Calculated properties

compound; system; method; remark; log10 of the net rate per site in s⁻¹ at 150 °C, ignoring competing reactions; log10 of the net rate per site in s⁻¹ at 250 °C, ignoring competing reactions; log10 of the net rate per site in s⁻¹ at 350 °C, ignoring competing reactions
methylated amorphous SiO2 (a model of SiOCH), with 2.8 Si-CH3 and 1.4 OH per nm²; "reaction O-H* + Ru(tmm)(CO)3 → O-Ru(CO)3(tmm·H)* (Ru(tmm)(CO)3 = tricarbonyl(trimethylenemethane)ruthenium) at a full inhibitor layer of (dimethylamino)trimethylsilane (bound by SiMe3(NMe2) + H* → SiC3H9* + C2H7N; 0.7 per nm²), 1.45 nm² cell, gas at 10 Pa"; transition-state theory on r2SCAN+rVV10; "not checked against measurements; one patch of a glass that a learned potential made; the product can fall back, so it assumes a further step that takes 1 s; the slab may have a lower form; with estimated vibrations"; -18.7; -17.7; -17.1